Computed values

* ordered Zr0.75Hf0.25O2 (Amm2): LDA (remark: doubtful) hole effective mass (harmonic mean over directions) 1.148 mₑ
* AuBiSSe (R3m), at 3 GPa: vdW-DF-cx hole effective mass (harmonic mean over directions) 0.595 mₑ
* MgCdSn2P4 (I-4), +2% biaxial strain in the (001) plane: PBEsol hole effective mass (harmonic mean over directions) 0.173 mₑ, strain energy Es 4.392 meV per atom, average of the two in-plane principal stresses (tension taken as positive) 1.418 GPa
* tetragonal barium titanate (P4mm): r2SCAN (remark: doubtful) hole effective mass (harmonic mean over directions) 1.230 mₑ
* K4ZnP2 (C2221), (001)-plane biaxial strain: +4.5%: RPBE (remark: doubtful) hole effective mass (harmonic mean over directions) 1.533 mₑ
* Al6Te3Se2S, two-dimensional (2D) nanosheet: PBE+D3(BJ) hole effective mass (harmonic mean over directions) 1.874 mₑ
* KScHf2O6 (Amm2): TPSS hole effective mass (harmonic mean over directions) 1.752 mₑ
* In6P5As (C222), (001)-plane biaxial strain: -1.2%: r2SCAN hole effective mass (harmonic mean over directions) 0.150 mₑ, strain energy Es 2.246 meV per atom, average of the two in-plane principal stresses (tension taken as positive) -1.139 GPa
* ordered YSc0.5In0.5N2 (R3m), +2.25% shear deformation between [1-100] and [0001]: PBEsol hole effective mass (harmonic mean over directions) 0.491 mₑ, strain energy Es 1.988 meV per atom, stress in shear 2.168 GPa
* ZnSnO2 (P4/nmm): SCAN hole effective mass (harmonic mean over directions) 0.659 mₑ
* anti-CdCl2-type cesium oxide (R-3m), (0001)-plane biaxial strain: -1.2%: PBE (remark: doubtful) hole effective mass (harmonic mean over directions) 2.564 mₑ
* GeSiN2O (P21), (100) biaxial strain, ε∥ = +2.25%, ε⊥ = 0: PBE hole effective mass (harmonic mean over directions) 4.679 mₑ, average of the two in-plane principal stresses (tension taken as positive) 5.833 GPa
* ordered Cd0.75Zn0.25S0.75Se0.25 (P3m1): PBEsol hole effective mass (harmonic mean over directions) 0.314 mₑ
* Mg2PBr (R3m), -3% biaxial strain in the (11-20) plane: PBE (remark: doubtful) hole effective mass (harmonic mean over directions) 0.337 mₑ
* ordered In0.5Ga0.5AlO3 (R3): PW91 (remark: doubtful) hole effective mass (harmonic mean over directions) 1.666 mₑ
* PbAl2HfO6 (P4/mmm), with the lattice vectors of BaAl2HfO6: LAK hole effective mass (harmonic mean over directions) 2.163 mₑ
* SnF2Br2 (Cmmm), -1.2% biaxial strain in the (010) plane: r2SCAN+D3(BJ) (remark: doubtful) hole effective mass (harmonic mean over directions) 2.979 mₑ
* HgZnS2 (P3m1), +1% biaxial strain in the (11-20) plane: PBE hole effective mass (harmonic mean over directions) 0.192 mₑ
* ordered Ge0.25Si0.75O2 (P2/m): LDA hole effective mass (harmonic mean over directions) 1.264 mₑ
* LiCrAsCl (P3m1): PBE hole effective mass (harmonic mean over directions) 1.786 mₑ, maximum local spin moment 2.884 μ_B
* SnCO4 (P321): r2SCAN hole effective mass (harmonic mean over directions) 0.686 mₑ
* Sr2TiSnO6 (I4/m), with the lattice vectors of Sr2HfSnO6: PBE (remark: doubtful) hole effective mass (harmonic mean over directions) 1.774 mₑ
* ordered Ga0.5Al0.5Se0.5S0.5 (P3m1): PBE+D3(BJ) hole effective mass (harmonic mean over directions) 0.413 mₑ, G_Hill 20.15 GPa, polycrystalline Young's modulus (Hill) 50.26 GPa, elastic constant C11 101.6 GPa, elastic constant C12 26.86 GPa
* AgHgAsS3 (Cc), (001)-plane biaxial strain: -1.5%: LAK hole effective mass (harmonic mean over directions) 1.038 mₑ
* InGa2Al2As5 (I-4m2), +3% biaxial strain in the (001) plane, other dimensions held: PBE+D3(BJ) (remark: doubtful: the gap is so narrow that the bands may be inverted) hole effective mass (harmonic mean over directions) 0.062 mₑ
* Nb3N5 (Cmcm): PBE hole effective mass (harmonic mean over directions) 0.573 mₑ
* CaCdBe6S8 (P-42m): rSCAN hole effective mass (harmonic mean over directions) 0.963 mₑ
* CdInAlS4, sheet: PBE+D3(BJ) hole effective mass (harmonic mean over directions) 0.724 mₑ
* TiSn3S5Se3 (P3m1): PBE+D3(BJ) (remark: doubtful: the gap is so narrow that the bands may be inverted) hole effective mass (harmonic mean over directions) 0.182 mₑ
* Na3HI2 (P4/mmm): LDA hole effective mass (harmonic mean over directions) 1.265 mₑ
* β-tin nitride (P63/m): r2SCAN (remark: doubtful: the gap is so narrow that the bands may be inverted) hole effective mass (harmonic mean over directions) 2.644 mₑ
* monoclinic hafnium oxide: GLLB-SC (remark: doubtful) hole effective mass (harmonic mean over directions) 3.744 mₑ